monoclinic Co2Sb2O5 in C2/m by r2SCAN+U+rVV10 → E_f -1.3 eV per atom
YMnCoSi2 in P4/nmm, (103) surface by DFT-r2SCAN → vacuum work function 4.0 eV
orthorhombic ErFe4Si2 in Pnnm, spin-paired calculation by DFT-r2SCAN → E_f -0.1 eV per atom
trigonal W2CuSn in P3m1 by DFT-r2SCAN → ρ_calc 12.77 g/cm3, ΔE vs. competing phases 84 meV/atom, E_coh per atom 5.69 eV per atom, total DOS at the Fermi energy 0.38 per eV per atom
trigonal TiMnRu2Si2 in P-3m1 by DFT-PBEsol → E_f -0.7 eV per atom
tetragonal ZrMnRu4Ga4 in P4/mmm by DFT-r2SCAN → average volume per atom 15 A^3/atom
Mg6Sb3As in P3m1, (01-13) surface by r2SCAN+rVV10 (remark: may be polar) → surface formation energy 0.7 J m-2
rhombohedral La3GaP4 in R3m by r2SCAN+rVV10 → calculated energy band gap 0.4 eV